Calculated properties

Within r2SCAN meta-GGA, a two-dimensional structure of ordered Sn$_{0.5}$Ge$_{0.5}$O (uniaxial Δa/a$_{0}$ = +2.4% at fixed transverse dimensions, with a the shortest lattice vector) is found to have an ionization potential (IP) of 5.71 eV.

A sheet of HfSe2 was studied in DFT (PBEsol), where its ionization potential (IP) equals 5.47 eV.

Within DFT (PBEsol), a two-dimensional structure of TiSnS$_{4}$ (uniaxial strain of +3% parallel to the shortest primitive vector) is found to have an ionization potential (IP) of 6.49 eV.

A two-dimensional structure of Zn$_{2}$PBr (uniaxial Δa/a$_{0}$ = +1.5% at fixed transverse dimensions, with a the shortest lattice vector) was studied in HSE06@PBE (remark: doubtful), where its ionization potential (IP) equals 4.86 eV.

Within DFT (PBE), a sheet of WTe2 (+2% biaxial strain in its plane) is found to have an ionization potential (IP) of 4.17 eV.

Within r2SCAN meta-GGA, a two-dimensional structure of MoSTe (uniaxial strain of +1% parallel to the shortest primitive vector) (remark: doubtful) is found to have an ionization potential (IP) of 6.00 eV.

Within r2SCAN meta-GGA, a two-dimensional structure of cadmium chloride (in-plane strain: -1%, biaxial) is found to have an ionization potential (IP) of 8.33 eV.

Within WC, a two-dimensional structure of BiSbSe$_{2}$Te is found to have an ionization potential (IP) of 5.79 eV.

A two-dimensional structure of ordered W$_{0.5}$Mo$_{0.5}$O$_{3}$ (in-plane strain: -1.5%, biaxial) was studied in HSE06 hybrid DFT (remark: doubtful), where its ionization potential (IP) equals 8.94 eV.

Within DFT-LDA, a sheet of Al4TeSeS2 (remark: doubtful) is found to have an ionization potential (IP) of 5.45 eV.

Within DFT (PBEsol), a two-dimensional structure of Zn$_{2}$PI (lattice fixed to that of Zn$_{2}$PBr) (remark: doubtful) is found to have an ionization potential (IP) of 3.72 eV.

Within DFT (PBEsol), a two-dimensional structure of zirconium nitride chloride (-0.75% in-plane uniaxial strain perpendicular to the shortest lattice vector) is found to have an ionization potential (IP) of 6.64 eV.

Within DFT (PBE), a two-dimensional structure of molybdenum disulfide (in-plane strain: -1.2%, biaxial) is found to have an ionization potential (IP) of 5.87 eV.

Within DFT (PBE), a two-dimensional structure of WSSe (remark: doubtful) is found to have an ionization potential (IP) of 5.06 eV.

A sheet of PtS2 (+1.2% biaxial strain in its plane) was studied in rSCAN, where its ionization potential (IP) equals 6.71 eV.

Within DFT (PBE), a sheet of ZrSSe (on the lattice of PtSSe) (remark: doubtful) is found to have an ionization potential (IP) of 5.76 eV.

Within WC, a two-dimensional structure of ordered GaSe$_{0.5}$S$_{0.5}$ is found to have an ionization potential (IP) of 6.01 eV.

Within LAK, a two-dimensional structure of cobalt(II) bromide is found to have an ionization potential (IP) of 6.86 eV.

Within MS2, a two-dimensional structure of Bi$_{3}$SbTe$_{6}$ (in-plane strain: +0.8%, biaxial) is found to have an ionization potential (IP) of 5.35 eV.

A two-dimensional structure of Zr$_{3}$SSe$_{5}$ was studied in DFT-LDA (remark: doubtful), where its ionization potential (IP) equals 5.78 eV.

A sheet of HfTiS6 (-2% biaxial strain in its plane) was studied in DFT (PBEsol) (remark: doubtful), where its ionization potential (IP) equals 5.51 eV.

Within r2SCAN meta-GGA, a two-dimensional structure of Ga$_{3}$Se$_{2}$S (remark: doubtful) is found to have an ionization potential (IP) of 6.11 eV.

Within DFT (PBE), a two-dimensional structure of Hf$_{2}$TiSnS$_{8}$ (+0.5% in-plane uniaxial strain perpendicular to the shortest lattice vector) is found to have an ionization potential (IP) of 6.36 eV.

A sheet of Sn2SeS was studied in DFT (PBE), where its ionization potential (IP) equals 4.23 eV.

A two-dimensional structure of AsSbSe$_{2}$Te was studied in DFT (PBE) (remark: doubtful), where its ionization potential (IP) equals 5.53 eV.

Within r2SCAN meta-GGA, a two-dimensional structure of In$_{6}$Se$_{5}$S (uniaxial strain of -1% parallel to the shortest primitive vector) is found to have an ionization potential (IP) of 6.31 eV.

A sheet of CdBr2 was studied in DFT (PBE), where its ionization potential (IP) equals 7.29 eV.

Within LAK, a two-dimensional structure of tin disulfide is found to have an ionization potential (IP) of 6.59 eV.

Within DFT (PBEsol), a two-dimensional structure of Sn$_{3}$Se$_{5}$S (remark: doubtful) is found to have an ionization potential (IP) of 6.19 eV.

Within DFT-LDA, a two-dimensional structure of ordered Ge$_{0.5}$Sn$_{0.5}$Se$_{2}$ is found to have an ionization potential (IP) of 5.87 eV.

Within DFT (PBE), a two-dimensional structure of aluminum nitride (in-plane strain: -0.8%, biaxial) is found to have an ionization potential (IP) of 5.33 eV.

Within HSE06@PBE, a two-dimensional structure of BiSbS$_{3}$ (remark: doubtful) is found to have an ionization potential (IP) of 6.44 eV.